{"formula": "amorphous In-Ga-O with In:Ga = 2:1", "case": "O atom (bonded to 3 In and 1 Ga; 3.09 Å from the defect) at an O vacancy (charge 0; the missing O was bonded to 4 In; nearest metals In at 1.6 Å, In at 2.2 Å, In at 2.2 Å, In at 2.6 Å and In at 3.6 Å)", "xc": "r2SCAN meta-GGA", "remark": "not checked against measurements; a learned potential made the glass; with the core hole its sign may differ", "O 1s binding energy shift without final-state effects, relative to the O average in the defect-free film [eV]": 0.02, "initial-state O 1s core-level binding energy shift relative to the same atom in the defect-free structure [eV]": 0.05}
{"formula": "decomposition of SiH2I2* to SiH2I* + I* over Co/Si-terminated CoSi(100) in the presence of coadsorbed CO (3.4 nm⁻²)", "case": "slab cell with a surface area of 1.17 nm²", "xc": "optB88-vdW//rev-vdW-DF2", "remark": "the same calculation in rev-vdW-DF2 missed its lab check on clean surfaces' barriers", "activation energy of the reverse reaction from the separately adsorbed products [eV]": 1.04, "energy of the activated complex relative to the reactant in the gas phase [eV]": -1.92, "ETS(covered) − ETS(clean), both relative to the gas phase [eV]": 0.37}
{"formula": "amorphous In-Ga-Zn-O (In:Ga:Zn = 2:3:1)", "case": "O atom (bonded to 2 In and 1 Ga; 3.36 Å from the defect) at an O vacancy holding one H (charge +1; as H on metal; the missing O was bonded to 1 In, 1 Ga and 2 Zn; nearest metals Zn at 1.9 Å, Zn at 2.0 Å, Ga at 2.1 Å, In at 2.4 Å and In at 3.3 Å)", "xc": "r2SCAN meta-GGA", "remark": "such values missed their lab check; a learned potential made the glass", "NQCC C_Q for ¹⁷O [MHz]": 5.78, "quadrupolar asymmetry parameter ηQ": 0.60}
{"formula": "(V_O + H) near the interface of β-Ga2O3(-201) with overlying amorphous Al2O3", "case": "in the amorphous Al2O3, 3.1 Å away from interface 1", "xc": "HSE06 hybrid DFT", "remark": "one site in one model; a lower structure may be missing; the passivant doesn't stay bonded at the defect; includes a wider rearrangement of the stack; its depth differs with its charge; not checked against measurements", "binding energy (positive if bound) relative to interstitial H 5.3 Å into the amorphous Al2O3 (Fermi level at the VBM of β-Ga2O3) [eV]": -0.97, "binding energy (positive if bound) relative to interstitial H 5.3 Å into the amorphous Al2O3 (Fermi level at mid-gap of β-Ga2O3) [eV]": -0.97}
{"formula": "amorphous In-Ga-O with In:Ga = 1:2", "case": "In atom (bonded to 5 O; 3.53 Å from the defect) at interstitial H (charge -1; as H on metal; nearest metals Ga at 1.5 Å, Ga at 2.8 Å, Ga at 3.0 Å, Ga at 3.3 Å and In at 3.4 Å)", "xc": "r2SCAN meta-GGA", "remark": "such values missed their lab check, which had only other elements; a learned potential made the glass; usually not the lowest form at this charge", "QCC C_Q for In-115 [MHz]": -220, "quadrupolar asymmetry parameter ηQ": 0.68}
{"formula": "V_O near the orthorhombic HfO2(100)/amorphous SiO2 interface", "case": "depth 0.3 Å into o-HfO2 measured from interface 1, 2 Hf + 1 Si coordination", "xc": "r2SCAN meta-GGA", "remark": "one site in one model; a metastable level in HSE06; includes a wider rearrangement of the stack; the same calculation in HSE06 missed its lab check", "thermodynamic transition level (+2/+1) with respect to the valence band maximum of orthorhombic HfO2 [eV]": 3.72, "thermodynamic transition level (+1/0) with respect to the valence band maximum of orthorhombic HfO2 [eV]": 2.17}
{"formula": "aqueous [Fe(C6H6NO6)(H2O)2]", "case": "distorted octahedral, sextet, ligand bound by 1 amine N and 3 carboxyl O; ligand, in any protonation state: nitrilotriacetate", "xc": "B3LYP-D4/C-PCM with no outer waters", "length of the shortest bond between Fe and a carboxyl O of the ligand [angstrom]": 1.969, "greatest interatomic distance between iron and a carboxyl oxygen bonded to it [angstrom]": 1.974, "bond distance between the iron centre and the ligand's amine N atom [angstrom]": 2.241, "shortest Fe–OH2 bond length [angstrom]": 2.082, "maximum Fe–O(water) bond length [angstrom]": 2.119}
{"formula": "monoclinic HfO2", "sg": "P21/c", "case": "Ta-C pair (Ta_Hf–C_O), charge -2, spin 1/2, on the O site with 4 Hf at a mean 2.20 Å, about C1 symmetry, nucleus: Ta with 1 C at 2.03 Å and 6 O at 2.08 to 2.28 Å, part of the defect and with the most spin", "xc": "PBEsol on HSE06 geometries", "remark": "transition-metal guests' couplings missed their lab check; much of the isotropic part may be the PAW potential's error; the PAW potential made test molecules' isotropic parts too large; the orbital term is left out, and may be large; the isotropic part lacks core polarization", "¹⁸¹Ta isotropic hyperfine constant a [MHz]": -216}
{"formula": "reaction Ni(CH2CHCH2)(Cp)* → Ni(CH2CHCH2)* + (Cp)* on Al/Ni-terminated NiAl(110) precovered with 5.3 CH3 per nm²", "case": "slab cell with a surface area of 0.94 nm²", "xc": "harmonic transition-state theory on RPBE//rev-vdW-DF2", "remark": "the saddle has no imaginary mode on a rigid slab; a lower path may have been missed; DFT didn't follow the whole path; may be too fast, as any rise to the separated fragments isn't counted", "log10 γ (reaction probability per gas-phase collision with the surface, no blocking by the layer, 300 °C)": -25.6}
{"formula": "hydroxylated MgO(111) at a bridging-OH coverage of 13.1 per nm²", "case": "band of the O-H stretch of OH bonded to three Mg (9 modes per cell) at the reacting site before the step O-H* + Hf(NMe2)4 → O-Hf(NMe2)3* + HNMe2, 0.9 nm² per periodic cell", "xc": "rev-vdW-DF2", "remark": "not checked against measurements", "IR intensity per cell with the field normal to the surface [km/mol]": 13}
{"formula": "bixbyite Y2O3", "case": "Cu dopant on an Y site, charge 0, spin 1, on the Y site with 6 O at a mean 2.28 Å, about S6 symmetry, nucleus: O with 1 Cu at 2.13 Å and 3 Y at 2.28 to 2.32 Å, 2.13 Å from the atom with the most spin, mean of 6 alike", "xc": "HSE06 hybrid DFT", "oxygen-17 hyperfine interaction tensor eigenvalue closest to zero [MHz]": -8.43, "principal component of A(¹⁷O) with the second-largest magnitude [MHz]": -8.64, "largest-magnitude principal value of the ¹⁷O hyperfine tensor [MHz]": -49.7, "core correction A1c to the ¹⁷O Fermi-contact hyperfine coupling [MHz]": 11.3}
{"formula": "thermal ALD NiSi grown on (010) NiSi terminated by both Ni and Si (b < a < c) with Ni(Me-amd)2 and SiH2Cl2 dosed in that order", "case": "doses: 10 Pa for 2 s then 100 Pa for 10 s, with 5 s purges, Me-amd: N,N'-dimethylacetamidinate", "xc": "a mean-field microkinetic model on r2SCAN+rVV10//rev-vdW-DF2 (worse than guessing on published processes)", "remark": "this model missed its lab check; growth from the precursor alone may be false; the precursor already loosens a ligand as it lands; the model has no sink for the precursor's carbon, so any that stays limits growth; some by-products' volatility is assumed; saturation is unsure, as dense layers rebuild the surface; self-limited growth, with solid C favoured; the amount may depend on the film's assumed reach", "net Ni growth per cycle at 200 °C [atoms/nm²]": 13, "net Si growth per cycle at 200 °C [atoms/nm²]": 13}